First-principles data

Crystal & Symmetry & Theory & Result \\
\hline
AgAsCa & P$\bar{6}$2m & r2SCAN & density 5.77 g/cm³; energy above competing phases -43 meV/atom; cohesive energy 3.51 eV/atom; states at Fermi level 0.00 per eV per atom \\
P$_{3}$Pd$_{2}$S & P$\bar{1}$ & r2SCAN & formation energy -0.48 eV per atom \\
Br$_{2}$IIn$_{3}$ & Cmcm & r2SCAN+rVV10 & lowest optical vibration at Γ 21 cm⁻¹; highest vibration at Γ, with the longitudinal shift 129 cm⁻¹; mean frequency of the polar vibrations 33 cm⁻¹ \\
Th6C & C2/m & r2SCAN & density 11.38 g/cm³; energy above competing phases 38 meV/atom; cohesive energy 6.27 eV/atom; states at Fermi level 1.05 per eV per atom \\
In$_{5}$MoSe$_{2}$ & P$\bar{3}$m1 & r2SCAN+rVV10, from the Fermi surface & mean plasma frequency 5.34 eV \\
SrPd2Ga & R-3m & r2SCAN & share of sunlight that a flat surface absorbs 35 %; plasmonic quality −ε1/ε2 at 800 nm 2.18; reflectance at 800 nm 75 %; transmittance of daylight through a film 10 nm thick 48 %; contrast of the reflectance between polarisations at 800 nm 43 points \\
H$_{5}$Na$_{5}$O$_{4}$ & Cm & r2SCAN & volume 10.4 Å³ per atom \\
KLiZn2Bi2 & P-3m1 & r2SCAN & magnetic moment 0.00 μB per atom \\
Al$_{2}$O$_{6}$W & P$\bar{3}$1m & r2SCAN+rVV10 & lowest optical vibration 267 cm⁻¹; lowest polar vibration 267 cm⁻¹; width of negative permittivity between 30 and 330 cm⁻¹ 23 cm⁻¹ \\
BeMg$_{4}$O$_{25}$Si$_{10}$ & Ccc2 & r2SCAN, of the electrons alone, at long wavelengths & refractive index 1.504; birefringence 0.016 \\
Co$_{2}$Li$_{3}$P$_{3}$Sr & P4mm & r2SCAN & volume 15.1 Å³ per atom \\
Au$_{2}$BrCl & Pmmn & r2SCAN+rVV10 & formation energy -0.14 eV per atom \\